Computed values

| Crystal | Symmetry | Functional | Remark | Enthalpy of formation [eV/atom] | measured |
|---|---|---|---|---|---|
| Ga6PAs3Sb2 | P3m1 | GAM | - | -0.2 | - |
| MgZnIn | F-43m | HSE06 | - | -0.1 | - |
| Ti2ZrS5Se | P3m1 | optB88-vdW | - | -1.5 | - |
| InGaSe2 | P2_1/m | r²SCAN | - | -0.5 | - |
| MgLa3Y2 | P4/mmm | rev-vdW-DF2 | - | 0.0 | - |
| Mg2V2O7 | C2/m | r²SCAN | - | -2.8 | Mg2V2O7 (phase not stated): formation enthalpy = -2836 kJ/mol (298 K) |
| TiAgAu | I4mm | HSE06 | doubtful: it includes the strain energy of another functional's geometry | -0.2 | - |
| Rb2TlInTe2 | Pm | GGA-PBEsol | - | -0.6 | - |
| Ga7PAs4Sb2 | R3m | r²SCAN | - | -0.4 | - |
| HfTi2Fe | Immm | AM05 | doubtful: it includes the strain energy of another functional's geometry | -0.2 | - |
| NbSn2S2Se4 | P3m1 | HSE06 | doubtful: it includes the strain energy of another functional's geometry | -0.5 | - |
| Cd5OSe4 | I-4m2 | HSE06 | - | -0.8 | - |
| Ga3AlSbAs3 | P3m1 | HSE06 | - | -0.4 | - |
| TaNbTe2 | P-62m | OFR2 | - | 0.0 | - |
| CaNiCuSi | P6_3mc | revTPSS | doubtful: it includes the strain energy of another functional's geometry | -0.4 | - |
| Li3F2Cl | P-3m1 | MS1 | - | -2.5 | - |
| LaCu2Zn2B | P4/mmm | HSE06 | - | -0.1 | - |
| GaAl4As5 | I-4m2 | LDA | - | -0.4 | - |
| Ga3BP4 | R3m | LDA | doubtful: it includes the strain energy of another functional's geometry | -0.2 | - |
| TiGaN2 | R3m | r²SCAN | - | -1.1 | - |
| Mg4TaNbN6 | C2 | LDA | - | -1.4 | - |
| Y2NiAg | Amm2 | GGA-PBEsol | - | -0.3 | - |
| Ti3As4 | Pnma | GGA-PBEsol | - | -0.7 | - |
| KRb2P | Fm-3m | HSE06 | - | -0.1 | - |
| Ba5In | P4/mmm | GGA-PBEsol | - | -0.1 | - |
| Co3In2B2 | Cmmm | LDA | doubtful: it includes the strain energy of another functional's geometry | -0.1 | - |
| TaNiCu | P-6m2 | RPA@r2SCAN | - | -0.1 | - |
| Zr6CoSe2 | P-62m | mBEEF | - | -0.7 | - |
| MoRh2Cu | I4/mmm | optB86b-vdW | - | -0.1 | - |
| TaZr2MoP4 | Pmm2 | HSE06 | - | -1.1 | - |
| RbCdTlCl6 | P312 | GGA-PBEsol | - | -1.2 | - |
| ZrCuSi | P-6m2 | SevenNet-0 (machine-learned potential) | - | -0.6 | - |